Computed values

- amorphous multicomponent oxide with In, Ga and Zn cations in a mole ratio of 2:1:1, O atom (neighbours Zn at 1.95 Å (which has 4 O), Zn at 1.97 Å (4 O), In at 2.13 Å (6 O), In at 2.21 Å (6 O)), quenched sample no. 5, free of defects, convolved with a 1 eV broadening function, energies calibrated on the observed peak of ZnO: r²SCAN with a full core hole (remark: not checked against measurements; a learned potential made the glass) O K-edge absorption cross section at the 1st of 2 peaks 1.10 Mb, X-ray absorption cross-section σ at the 2nd of 2 O K-edge peaks 0.92 Mb
- Ce-doped α-Ga2O3 (R-3c) with 3.12% of the Ga sites substituted (1.3×10²¹ cm⁻³), non-SOC calculation, ordered array of neutral impurities, host at its undoped r2SCAN lattice constants: HSE06 on r²SCAN geometries (remark: not checked against measurements; the valence band edge is ill-defined) calculated mean energy of the minority-spin in-gap impurity band above the valence band maximum 0.20 eV, calculated lower edge of the spin-down (minority) in-gap impurity band relative to EV 0.05 eV, calculated top of the minority-spin in-gap impurity band relative to the VBM 0.30 eV, occupation of the minority-spin impurity band in the band gap 100 %, Ce contribution to the minority-spin impurity band in the band gap 8 %, weight of the minority-spin in-gap impurity band on the neighbors of Ce 48 %
- bare AlN(11-20), reaction AsH3(g) → AsH2* + H* (dissociative adsorption; AsH2 goes to the Al atom and H to the N atom) at two bonded surface atoms (bare Al and bare N), cell area 1.07 nm²: HSE06-D3(BJ)//r²SCAN+rVV10 (remark: r2SCAN+rVV10 missed its lab check on barriers; a higher saddle may lie on the way) ΔE‡ relative to the adsorbed reactants 1.04 eV, energy of the transition state with respect to the infinitely separated reactants -0.04 eV, reverse activation energy 1.67 eV
- Bi3SbTe6 (R-3m), substitutional boron on the tellurium site, atomically ordered alloy, substitution at the 3a Wyckoff site, 6 neighbouring Bi atoms, average site–Bi distance 3.26 Å: DD-RSH-CAM (remark: spin-orbit coupling matters here, and is left out; a charge may not be stable; this method missed its lab check) (+/3-) charge transition level above the VBM 0.26 eV, (+/3-) charge transition level below the CBM 0.30 eV
- amorphous SiO2 with 4.1 OH/nm², band of the bend of OH bonded to Si (mixed with the motion of the slab's own bonds; the lower in wavenumber of 2 such; one mode per cell) at the reacting site before the step O-H* + SiCl4 → O-SiCl3* + HCl, 1.5 nm² surface cell: r²SCAN+rVV10 (remark: not checked against measurements; one small patch, and a learned potential made the glass; less sure, as it couples to atoms that were held) out-of-plane IR intensity per cell 20 km/mol
- Si dangling bond (backed by two Si and one O) with added SH near the interface of HfO2/SiO2 on Si(001), bottom interface Si(001)/SiO2, no. 4, 0.5 Å on the Si side: DFT-r2SCAN (remark: one site in one model; its depth differs with its charge; this method missed its lab check) S–H separation at charge state 0 1.344 Å, harmonic S-H stretch frequency at charge 0 2662 1/cm, anharmonic S-H stretch vibration wavenumber, q = 0 2561 1/cm, harmonic S-D bond-stretching wavenumber, charge state q = 0 1911 1/cm, anharmonic S-D stretch wavenumber at charge state 0 1859 1/cm
- amorphous In-Ga oxide (In:Ga = 1:5), Ga atom (neighbours O at 1.80, 1.85 and 1.86 Å; H at 1.68 Å; nearest metal Ga at 3.08 Å; 1.68 Å from the defect) at an O vacancy holding two H (charge 0; as two H on metals; the missing O was bonded to 3 Ga; nearest metals Ga at 1.9 Å, Ga at 2.0 Å, Ga at 2.1 Å, Ga at 3.7 Å and Ga at 3.9 Å): HSE06 on r²SCAN geometries (remark: such values missed their lab check; a learned potential made the glass; the sign means little, as η is near 1) ⁷¹Ga C_Q 16.9 MHz, asymmetry parameter of the nuclear quadrupole interaction 0.92
- a-In-Zn-O (cation ratio In:Zn = 5:1), O atom (bonded to 2 In and 1 Zn; 3.15 Å from the defect) at an O vacancy holding one H (charge +1; as H on metal; the missing O was bonded to 4 In; nearest metals In at 2.0 Å, In at 2.4 Å, In at 2.4 Å, In at 2.9 Å and In at 3.4 Å): DFT-r2SCAN (remark: such values missed their lab check; a learned potential made the glass) ¹⁷O quadrupole coupling C_Q (eQV_zz/h) 5.26 MHz, asymmetry parameter of the nuclear quadrupole interaction 0.49
- the third intermediate in the aqueous cleavage of the Si-O bond of Si(OH)3-OH by HF with H3PO4, 3 further explicit waters, etchant at 1 mol/L, its parts already together, associative path; at this point: adduct: ωB97M-V/SMD//B3LYP-D4 Wiberg index of the scissile Si–O bond to the leaving group 0.41, q_IAO(central Si) 1.93 e, IAO charge on the leaving O -0.73 e, Si–F Wiberg index for the newly created bond 0.52
- hydroxylated bixbyite In2O3(111) with 3.4 bridging OH/nm², reaction O-H* + InMe3 → O-InMe2* + CH4 (first ligand exchange), 1.78 nm² supercell: ωB97M-V//r²SCAN+rVV10 (remark: r2SCAN+rVV10 missed its lab check on barriers; the path ends above the lowest product, and the step's own rise may be far lower) energetic span δE, max(Ej − Ei) with state j after state i, desorption included 1.05 eV
- O_i in a-In-Ga-Zn-O (In:Ga:Zn = 4:2:3), at a site where it rests at charge 0 as a peroxide ion, with O bonded to In at 2.14 Å, In at 2.25 Å, In at 2.34 Å, and O bonded to In at 2.15 Å: DD-PBE0 (remark: a learned potential made the glass; not checked against measurements, and a related check on crystals missed; a single hole may be bound too weakly; one site in one model; includes a lasting rearrangement of the glass) (-/2-) charge transition level below the CBM 1.40 eV, (-/2-) charge transition level above the VBM 1.66 eV
- chlorine-modified reconstructed m-HfO2(001), with O replaced by 2 Cl (2.8 per 100 Å²), recoil ejection of Hf from the surface, Hf pushed directly away from the surface along its normal, 4 Hf-O and 2 Hf-Cl bonds holding it, 3.39 Å beneath the uppermost atom, 1.06 nm² cell at 0 K: HSE06 on r²SCAN geometries (remark: not checked against measurements) energy required to fully detach neutral Hf without re-optimisation of any atomic positions 23.94 eV
- amorphous multicomponent oxide with In, Ga and Zn cations in a mole ratio of 3:1:1, O atom (neighbours In at 2.01 Å (which has 4 O), In at 2.14 Å (5 O), In at 2.24 Å (6 O); 2.52 Å from the defect) at an O vacancy (charge 0; the missing O was bonded to 2 In and 1 Ga; nearest metals In at 1.6 Å, Ga at 1.7 Å, In at 2.2 Å, In at 3.1 Å and Zn at 3.5 Å), broadened by 1 eV, energy scale aligned to the experimental peak of ZnO: r²SCAN with a full core hole (remark: not checked against measurements; a learned potential made the glass) O K-edge absorption cross section at the 1st of 4 peaks 1.08 Mb, X-ray absorption cross-section σ at the 2nd of 4 O K-edge peaks 0.56 Mb, O K-edge NEXAFS cross section at the 3rd of 4 maxima 0.47 Mb, O K-edge NEXAFS peak height (absolute cross section, 4th of 4 peaks) 0.52 Mb
- amorphous As2Se3, one Ar atom, at one cell's lowest site, centred 3.25 Å from the nearest atom of the undisturbed glass, closest contact Ar to Se 3.57 Å: rev-vdW-DF2 on r²SCAN+rVV10 geometries (remark: not checked against measurements; a learned potential made the glass) E(host + dissolved gas) − E(host) − E(free gas) -0.16 eV
- gas-phase dissociative ionization e⁻ + CoCp(NCMe) → Co(NCMe)⁺ + Cp + 2 e⁻, NCMe: acetonitrile: ωB97M-V//ωB97X-D3(BJ) (remark: not checked against measurements; a ground state's spin is unsure) minimum energy thermochemically required for the reaction at 0 K 9.16 eV
- attack of aqueous HF on SiH(SiH3)F–H (molecular model of Si) with Si–H bond rupture, explicit solvation by 3 further H2O, 1 mol dm⁻³ etchant, by an associative mechanism: PBE0-D3(BJ)/SMD//B3LYP-D4 (remark: this method missed its lab check; in ωB97M-V/SMD it lies below a neighboring minimum, so is no barrier from that side) ΔG‡(TS1) vs. separated reactants (Si–F formation + H transfer, 25 °C) 27.9 kJ/mol
- an extra Co atom in amorphous GeS2, charge +1, mean over cells' lowest sites: DFT-r2SCAN (remark: a learned potential made the glass; the guest binds to a flaw of the glass in some cells; charge or spin leaves the guest in some cells) q_Bader(Co) 0.86 e, total magnetisation 2 Bohr magnetons
- red copper oxide (Pn-3m), nitrogen-zinc pair (N_O–Zn_Cu), ground-state configuration in each charge state: DFT-r2SCAN (remark: not checked against measurements) defect relaxation volume for q = 0 1.3 Å³, biaxial strain coefficient of the formation energy, (001) plane, tensile strain positive, charge state q = 0 -3 meV/%, strain sensitivity of the defect formation energy under [110] uniaxial tensile stress, signed minimum over orientations (q = 0) -4 meV/%, dE_f/dε for uniaxial stress ∥ [110] (ε > 0 in tension, q = 0, max. over orientations) 3 meV/%
- amorphous In-Zn oxide (In:Zn = 1:5), O atom (neighbours Zn at 1.97 Å (which has 4 O), In at 2.06 Å (4 O), In at 2.10 Å (5 O); 2.43 Å from the defect) at an O vacancy holding one H (charge +1; as H on metal; the missing O was bonded to 2 In and 2 Zn; nearest metals Zn at 1.9 Å, In at 2.2 Å, In at 2.4 Å, Zn at 2.7 Å and Zn at 3.6 Å): LAK ΔSCF on r²SCAN geometries (remark: not checked against measurements; a learned potential made the glass; without the cell's charged background, about 0.2 eV higher per unit of positive charge) XPS chemical shift ΔEb of the O 1s level relative to its mean in the defect-free film 0.24 eV
- adsorbate-free GaN(10-10), ordered monolayer of the thiol C12H23F3S (R-SH → RS* + H*, R = 12,12,12-trifluorododecyl, H* on a surface anion), areal density 4.06 nm⁻², 2-molecule supercell: BEEF-vdW on rev-vdW-DF2 geometries (remark: this kind of calculation missed its lab check; such changes were mostly too negative) work function shift relative to the uncoated surface, from the vacuum potential step in the absence of band bending 0.87 eV
- first intermediate in the aqueous cleavage of the Si-P bond of SiF3-PH2 (a cluster model of phosphorus-doped silicon) by OH⁻, 3 further explicit waters, etchant at 1 mol/L, associative path; at this point: adduct: ωB97M-V/SMD//B3LYP-D4 Wiberg index of the scissile Si–P bond to the leaving group 0.86, q_IAO(central Si) 1.74 e, IAO charge on the leaving P -0.25 e, Si–O Wiberg index for the newly created bond 0.70
- N_O near the a-SiO2/a-InGaZnO4 interface, a-InGaZnO4 side of interface 2, d = 1.1 Å: DFT-HSE06 (remark: one site in one model; a metastable level; includes a wider rearrangement of the stack; this method missed its lab check) thermodynamic transition level ε(+2/+1) relative to the valence band maximum of amorphous InGaZnO4 1.50 eV, thermodynamic transition level ε(+1/0) relative to the valence band maximum of amorphous InGaZnO4 1.06 eV
- single W atom inserted into an amorphous SiN:H network with 20 at.% H, net charge +3, mean of per-cell minimum-energy sites: DFT-r2SCAN (remark: the glass is a bond-switching model) q_Bader(W) 1.94 e, total magnetisation 1.5 Bohr magnetons
- NH3(ads) → NH2(ads) + H(ads) on acetylacetonate-covered Mo(110) (1.7 ligands/nm²), 1.75 nm² cell, acac: acetylacetonate: optB88-vdW//rev-vdW-DF2 (remark: the same calculation in rev-vdW-DF2 missed its lab check on clean surfaces' barriers; the search may have missed a lower arrangement of the layer; any barrier to entering the layer is left out) transition-state energy relative to the gas-phase reactant -0.10 eV
- Ir(111) covered by a quarter monolayer of fcc-hollow O in a (2×2) structure, band of the C-C stretch of CH bonded to two C and Ir (mixed with the bend of CH bonded to two C and Ir; the higher in wavenumber of 2 such; one mode per cell) at the reacting site after the step RuCp2 → Ru(C5H5)* + C5H5*, 1.0 nm² surface cell: r²SCAN+rVV10 (remark: such values missed their lab check in r2SCAN+rVV10; the product may have lower forms) ν̃_harm 1412 1/cm, harmonic freq. (deuterated, H → D) 1334 1/cm
- SF6 on clean GaAs(110), molecular adsorbate, areal density 0.74 nm⁻²: rev-vdW-DF2//r²SCAN+rVV10 (remark: the same calculation in r2SCAN+rVV10 missed its lab check; at best metastable, as a reacted form is lower in r2SCAN+rVV10) electronic adsorption energy ΔE_ads, exothermic negative -0.20 eV
- bare ZrN(100), ordered monolayer of the amine C12H27N (R-NH2 → RNH2*, R = dodecyl), 4.77 molecules per nm², 1 per cell: optB88-vdW on rev-vdW-DF2 geometries (remark: this kind of calculation missed its lab check; such changes were mostly too negative; noisy by about 0.05 eV; its size may be too small, as electrons can leak through the layer) work function change upon coating -1.13 eV
- a 5-atom Bi cluster on bare Ge(100), with buckled dimers (p(2×2)), lowest form found, unreacted with the surface: rev-vdW-DF2 (remark: the same calculation in r2SCAN+rVV10 missed its lab check; may include a change of the surface itself) cluster binding energy per atom vs. separated adatoms on the surface (positive = bound) 0.50 eV, energy to remove one atom from the cluster as an isolated adatom 0.17 eV
- Sn-doped InAlP2 (P-4m2, 6.25% of Al sites substituted, 6.8×10²⁰ cm⁻³), non-SOC calculation, ordered alloy host at its undoped r2SCAN lattice constants, periodic neutral impurity array: DFT-r2SCAN (remark: not checked against measurements; its carriers are neither clearly free nor bound) calculated shift in bandgap energy from the undoped to the doped crystal (host-like band edges) -0.007 eV
- rock-salt magnesium monoxide, nitrogen-sodium pair (N_O–Na_Mg), charge 0, spin 1, about C2v symmetry, nucleus: O with 6 Mg at 2.09 to 2.13 Å, 2.92 Å from the atom with the most spin, mean of 4 alike: DFT-HSE06 ¹⁷O principal hyperfine coupling constant (smallest in magnitude) 0.56 MHz, principal component of A(¹⁷O) with the second-largest magnitude 0.59 MHz, largest-magnitude principal value of the ¹⁷O hyperfine tensor -9.18 MHz, core-polarization contribution to the ¹⁷O isotropic hyperfine coupling constant 2.47 MHz
- adsorbate-free Cu(100), Si atom (in H8NSi3; bonded to 3 H and N, and to Cu of the surface) of reacted trisilylamine (split into H8NSi3 (on Cu) and H (on Cu)), surface concentration Γ = 0.99 nm⁻²: RPBE ΔSCF on r²SCAN+rVV10 geometries (remark: its lab check passed, but had no case like this; other products may be lower) BE(Si 2p3/2) relative to the Fermi edge with single-line experimental calibration 101.04 eV
- amorphous In-Ga-Zn oxide (In:Ga:Zn = 2:1:3), Ga atom (bonded to 5 O; 3.69 Å from the defect) at interstitial H (charge +1; as a hydroxyl; nearest metals Zn at 2.4 Å, Zn at 2.5 Å, In at 2.5 Å, Ga at 2.7 Å and In at 2.7 Å): HSE06 on r²SCAN geometries (remark: such values missed their lab check; a learned potential made the glass; includes a lasting rearrangement of the glass) ⁷¹Ga C_Q -13.1 MHz